Computed values

We ran HSE06 on substitutional Pd (PdC) in diamond (carbon) (charge -2, spin 1, about C3v symmetry, nucleus: C with 4 C at 1.54 to 1.57 Å, 2.91 Å from the atom with the most spin, mean of 6 alike) and found that its principal ¹³C hyperfine value (smallest in size) is 5.51 MHz, its principal ¹³C hyperfine value (middle in size) is 5.89 MHz, its principal ¹³C hyperfine value (largest in size) is 7.53 MHz and its core-polarization part of the isotropic ¹³C hyperfine coupling is -0.43 MHz.
When polar orthorhombic (Pca21) ZrO2 with In on 6.25% of the cation sites and compensating vacancies on 1.56% of the O sites (clamped to the polar phase's (001) plane at -2% biaxial strain, in its own lowest orientation, one quasi-random Zr30In2O63 cell) is calculated with r2SCAN+rVV10, the effective coordination number of In is 6.1, the mean bond length of In is 2.182 Å, the effective coordination number of Zr is 6.7, the mean bond length of Zr is 2.141 Å, the effective coordination number of O is 3.4 and the mean bond length of O is 2.142 Å.
We ran PBEsol on a 2-atom Sn cluster on β-Si3N4(10-10) with 4.5 NH2 and 4.5 NH per nm² (lowest form found, unreacted with the surface) (remark: the same calculation in r2SCAN+rVV10 missed its lab check; may include a change of the surface itself; the program warned about an electronic state) and found that its binding energy per atom against free atoms (positive if bound) is 2.20 eV.
We ran r2SCAN on r2SCAN+rVV10 geometries on the reaction Si-Si + HCl → Si-Cl + H-Si of one molecule with one Si-Si bond in amorphous SiOₓ with x = 1.75 (modelled as Si40O70) (at one 2.35 Å bond picked for a low transition state, with the attacked Si bonded to 3 O and 1 Si, and the leaving Si to 3 O and 1 Si at angles of 102°, 103° and 132° to the bond) (remark: barely checked against measurements; the glass is a bond-switching model; probably about 0.2 eV too low, to judge by coupled cluster on molecules; the highest of 2 saddles) and found that its transition-state energy (relative to the free gas and the empty glass) is 1.23 eV and its activation barrier (from the molecule's lowest state beside the bond) is 1.31 eV.